DFT results

Q: What does PET-OMat-S (machine-learned potential) give for Mn substituting for Cu (next to 1 Au, 1 Cu and 6 Sn) in AuCu3Sn4 (space group P-3m1) (1 in 12)?
A: The substitution energy E_sub is 0.39 eV.

Task: estimate the DFT (r2SCAN) result for S substituting for N in Zr2CN (space group Pmmm) (under +3% of biaxial strain in the (100) plane ({110} on the underlying cubic axes), 1 in 8).
Answer: substitution energy E_sub 1.26 eV

Q: What does MACE-MPA-0 (machine-learned potential) give for S on the Br site (S_Br) in tetragonal LiBr (space group I4/mmm, No. 139) (under +2% of biaxial strain in the (001) plane, 1 in 16)?
A: The substitution energy E_sub is 2.09 eV.

Q: What does MACE-MPA-0 (machine-learned potential) give for Mg on the In site (Mg_In) in rhombohedral AlGaScInO6 (space group R3, No. 146) (1 in 4)?
A: The substitution energy E_sub is -1.63 eV.

Task: estimate the r²SCAN+D3(BJ) result for Te on the Se site (Te_Se) (site 1 of 6) in trigonal W3NbS2Se6 (space group P3m1, No. 156) (1 in 18).
Answer: substitution energy E_sub 0.89 eV

Q: What does PET-OMat-S (machine-learned potential) give for Ni on the Cu site (Ni_Cu) in trigonal Al3CuCo (space group P3m1, No. 156) (1 in 6)?
A: The substitution energy E_sub is -0.77 eV.

Task: estimate the PET-MAD-S 1.6 (machine-learned potential) result for Hf on the Sc site (Hf_Sc) (site 1 of 2) in tetragonal InSc2YN4 (space group I-4m2, No. 119) (1 in 8).
Answer: substitution energy E_sub -0.24 eV

Q: What does DFT-PBEsol give for Ag on the Pd site (Ag_Pd) in orthorhombic In3Au2Pd (space group Cmmm, No. 65) (1 in 6)?
A: The substitution energy E_sub is 0.29 eV.